Calculated properties

Ti3Nb2CN4 in R-3m by isotropic Eliashberg theory in r2SCAN -> Tc (isotropic Migdal–Eliashberg) 18.8 K
ZrNbC2 in R-3m, spin-orbit: if heavy by isotropic Eliashberg theory in r2SCAN -> Tc (isotropic Migdal–Eliashberg) 6.5 K
YCI in C2/m, spin-orbit: if heavy by Eliashberg theory (on r2SCAN's linear response, with PBEsol's spin-orbit correction) -> Tc (isotropic Migdal–Eliashberg) 10.8 K, Tc (anisotropic Eliashberg, r2SCAN, any SOC correction included) 11.4 K, EPC constant λ 0.97, Allen-Dynes logarithmic average frequency ωln (r2SCAN, any SOC correction included) 18.1 meV, electronic heat capacity coefficient calculated with r2SCAN, after any correction for spin-orbit interaction 4.96 mJ/(mol K²), clean-limit London penetration depth (r2SCAN, with any spin-orbit correction) 104 nm [expt.: superconducting temperature 10.04 K]
Sc4RhPt3 in Im-3m, spin-orbit: if heavy by Eliashberg theory (on r2SCAN's linear response, with PBEsol's spin-orbit correction) -> Tc (isotropic Migdal–Eliashberg) 0.3 K, Tc (anisotropic Eliashberg, r2SCAN, any SOC correction included) 0.4 K, EPC constant λ 0.44, Allen-Dynes logarithmic average frequency ωln (r2SCAN, any SOC correction included) 7.4 meV, electronic heat capacity coefficient calculated with r2SCAN, after any correction for spin-orbit interaction 14.51 mJ/(mol K²), clean-limit London penetration depth (r2SCAN, with any spin-orbit correction) 38 nm
TiNbRu2 in Fm-3m by isotropic Eliashberg theory in PBEsol -> Tc (isotropic Migdal–Eliashberg) 18.4 K
V3W6Mo2 in C2/m by isotropic Eliashberg theory in r2SCAN -> Tc (isotropic Migdal–Eliashberg) 0.0 K
Sc3SeS2 in P-3m1 by isotropic Eliashberg theory in r2SCAN -> Tc (isotropic Migdal–Eliashberg) 7.0 K
Ti2Nb2C3Cl2 in P-3m1 by isotropic Eliashberg theory in PBEsol -> Tc (isotropic Migdal–Eliashberg) 1.9 K
Ta8W in P-31m, spin-orbit: if heavy by Eliashberg theory (on r2SCAN's linear response, with PBEsol's spin-orbit correction) -> Tc (isotropic Migdal–Eliashberg) 6.3 K, Tc (anisotropic Eliashberg, r2SCAN, any SOC correction included) 6.5 K, EPC constant λ 0.85, Allen-Dynes logarithmic average frequency ωln (r2SCAN, any SOC correction included) 12.9 meV, electronic heat capacity coefficient calculated with r2SCAN, after any correction for spin-orbit interaction 45.15 mJ/(mol K²), clean-limit London penetration depth (r2SCAN, with any spin-orbit correction) 43 nm
Nb3W in Fm-3m, spin-orbit: if heavy by Eliashberg theory (on r2SCAN's linear response, with PBEsol's spin-orbit correction) -> Tc (isotropic Migdal–Eliashberg) 5.5 K, Tc (anisotropic Eliashberg, r2SCAN, any SOC correction included) 5.7 K, EPC constant λ 0.78, Allen-Dynes logarithmic average frequency ωln (r2SCAN, any SOC correction included) 14.6 meV, electronic heat capacity coefficient calculated with r2SCAN, after any correction for spin-orbit interaction 17.49 mJ/(mol K²), clean-limit London penetration depth (r2SCAN, with any spin-orbit correction) 31 nm
ordered Hf0.25Ti0.75N in Pm-3m by isotropic Eliashberg theory in PBEsol -> Tc (isotropic Migdal–Eliashberg) 10.6 K
Sc4Ir8GaAl2Sn in P4/mmm by isotropic Eliashberg theory in PBEsol -> Tc (isotropic Migdal–Eliashberg) 0.0 K
Al3B in R-3m, spin-orbit: if heavy by isotropic Eliashberg theory in r2SCAN -> Tc (isotropic Migdal–Eliashberg) 0.5 K
LiRu2Si in Fm-3m, spin-orbit: if heavy by isotropic Eliashberg theory in r2SCAN -> Tc (isotropic Migdal–Eliashberg) 5.9 K
BaRh2Sb2 in I4/mmm, spin-orbit: if heavy by Eliashberg theory (on r2SCAN's linear response, with PBEsol's spin-orbit correction) -> Tc (isotropic Migdal–Eliashberg) 0.8 K, Tc (anisotropic Eliashberg, r2SCAN, any SOC correction included) 1.0 K, EPC constant λ 0.52, Allen-Dynes logarithmic average frequency ωln (r2SCAN, any SOC correction included) 9.1 meV, electronic heat capacity coefficient calculated with r2SCAN, after any correction for spin-orbit interaction 12.21 mJ/(mol K²), clean-limit London penetration depth (r2SCAN, with any spin-orbit correction) 64 nm
HfZr5N5 in C2/m by isotropic Eliashberg theory in r2SCAN -> Tc (isotropic Migdal–Eliashberg) 4.6 K
Ti3Nb2C3N2 in R3m by isotropic Eliashberg theory in r2SCAN -> Tc (isotropic Migdal–Eliashberg) 0.0 K
AuSbTe in P3m1 by isotropic Eliashberg theory in PBEsol -> Tc (isotropic Migdal–Eliashberg) 2.0 K
TmGaAl in P-6m2 by isotropic Eliashberg theory in r2SCAN -> Tc (isotropic Migdal–Eliashberg) 0.3 K
Ba9O8 in I4/mmm, spin-orbit: if heavy by isotropic Eliashberg theory in r2SCAN -> Tc (isotropic Migdal–Eliashberg) 0.0 K
ordered CuSn0.75Ge0.25 in P-6m2 by isotropic Eliashberg theory in r2SCAN -> Tc (isotropic Migdal–Eliashberg) 0.4 K
ordered Ta0.2Nb0.8Cd in Amm2 by isotropic Eliashberg theory in r2SCAN -> Tc (isotropic Migdal–Eliashberg) 5.2 K
Ca3YCuSi7 in P-6m2, spin-orbit: if heavy by isotropic Eliashberg theory in r2SCAN -> Tc (isotropic Migdal–Eliashberg) 5.1 K
NdZn2Ga2 in I4/mmm by isotropic Eliashberg theory in r2SCAN -> Tc (isotropic Migdal–Eliashberg) 0.0 K